Calculated properties

a regular Si-O bond near the interface of SiO2 on Si0.75Ge0.25(001) strained to Si, 0.8 Å into the amorphous SiO2 from interface 1, total charge 0, reaction: Si-O + H2O → Si-OH + H-O by HISS (remark: one path at one site in one model; the bonds that change differ from those named; not checked against measurements) -> E_TS − E_IS 2.18 eV, reverse barrier 0.51 eV, energy change of the reaction (products minus reactants) 1.67 eV
a Ga dangling bond (backed by three N) near the interface of Al2SiO5 on GaN(0001), 0.9 Å into the GaN from interface 1, the Ga face, (0001), of GaN against Al2SiO5, total charge 0, reaction: Ga-H + H′2 → Ga-H′ + HH′ by HSE06 (remark: one path at one site in one model; not checked against measurements) -> E_TS − E_IS 0.94 eV, reverse barrier 0.68 eV, energy change of the reaction (products minus reactants) 0.26 eV